DFT results

[rev-vdW-DF2//r2SCAN+rVV10] β-Si₃N₄(0001) surface terminated with 6.0 F and 6.0 NH per nm², ligand transfer F* + AlCl3 → Cl* + AlFCl2, which hands Cl to a top Si atom (originally bonded to 3 N and 1 F), 1.50 nm² surface cell (remark: not checked against measurements): adsorption energy of the unreacted molecule (negative = exothermic) = -0.86 eV, net reaction energy including product desorption, relative to the separated reactants = 0.34 eV, reaction energy to the adsorbed products, referenced to the separated reactants, excluding desorption = -0.57 eV, energy change on desorption of the gaseous product = 0.91 eV
[ωB97M-V//r2SCAN+rVV10] fluorinated α-Al2O3(0001), with 10.2 F per nm², ligand transfer F* + BBr3 → Br* + BFBr2, which hands Br to a top Al atom (originally bonded to 2 O and 2 F), 1.37 nm² cell (remark: not checked against measurements; the starting site has a lower form): adsorption energy of the unreacted molecule (negative = exothermic) = -0.61 eV, net reaction energy including product desorption, relative to the separated reactants = -0.55 eV, reaction energy to the adsorbed products, referenced to the separated reactants, excluding desorption = -1.04 eV, energy change on desorption of the gaseous product = 0.49 eV
[DFT (LDA)] rock-salt AlN co-doped with 25 at.% Be and 25 at.% Si (cation basis), 0 GPa, Al₂₄Be₁₂Si₁₂N₄₈ quasirandom supercell, single configuration (remark: not checked against measurements): cell length a = 3.928 Å
[DFT-PBEsol] Mn substituting for Ru at the coincidence interface of RuAl(110) with Si-terminated 3C-SiC(111), area per solute 1.64 nm², supercell with 13:20 surface cells, rotation angle 16.1°, in-plane strains in SiC of 0.8% and -1.3% (remark: the same calculation in r2SCAN missed its lab check; an idealized interface, with no sites tried inside the SiC): Rice-Wang strengthening energy per solute atom (positive = strengthening, negative = embrittling), solute remaining on the RuAl surface = -0.22 eV
[harmonic transition-state theory on RPBE//rev-vdW-DF2] reaction Al(C₂H₅)(CH₃)* → Al(CH₃)* + C₂H₅* on Al-terminated D0₂₃-ZrAl₃(110): decadic logarithm of the forward rate coefficient in s⁻¹ at 200 °C = 12.1, decadic logarithm of the forward rate coefficient in s⁻¹ at 300 °C = 12.1, decadic logarithm of the forward rate coefficient in s⁻¹ at 400 °C = 12.1, log10(k_rev/s⁻¹) at 300 °C, per site at unit coverages = 9.4
[LAK on r2SCAN geometries] amorphous In2O3, O atom (bonded to 3 In; 3.86 Å from the defect) at an O vacancy with one H 3.3 Å away (charge -1; as H on metal; the missing O was bonded to 3 In; the metals nearest to the vacant site are In at 1.4 Å, In at 1.9 Å, In at 2.3 Å, In at 3.1 Å and In at 3.8 Å) (remark: such values missed their lab check; a learned potential made the glass; metals trap two of the electrons, and in HSE06 such forms are almost never as stable as charge +1): C_Q(¹⁷O) = 3.62 MHz
[PBEsol ΔSCF on r2SCAN+rVV10 geometries] hydroxylated monoclinic ZrO₂ (001) facet with 7.5 μ-OH groups per nm², surface O atom (bonded to H and 2 Zr; donating an H bond to O; 0.2 Å below the adsorbate-free surface's top heavy atom) beside the adsorbed product of the step O-HfCl3* + H2O → O-HfCl2(OH)* + HCl (earlier: HfCl4 binds at O-H and loses Cl as HCl), adsorbed at an areal density of 0.93/nm² (remark: its lab check passed, but had no case like this; the product may have lower forms): O 1s binding energy (referenced to the vacuum level of the adsorbate-free surface, calibrated to one measured line) = 536.09 eV, E_B(O 1s) − E_B(substrate O 1s) = 0.95 eV
[r2SCAN molecular dynamics] clean W(100), one impact of a neutral 25 eV He atom, normally incident, aimed 1.63 Å from a top-layer W atom and 1.06 Å from one 1.5 Å deep, substrate temperature 0 K, depths relative to the highest substrate atom, negative above it (remark: the slab is thin for this impact; one trajectory, not a mean): depth of the projectile at t = 379.9 fs = 8.12 Å